formula  symmetry  method  remark  formation energy [eV/atom]
hexagonal CaAg$_{2}$In  P6$_{3}$/mmc, #194  SOGGA  doubtful: it includes the strain energy of another functional's geometry  -0.3